First-principles data

Compound, Space group, Theory, Calculated E_g [eV]
Na₃Ta₂BiO₉, P3̄m1, SCAN+rVV10, 2.28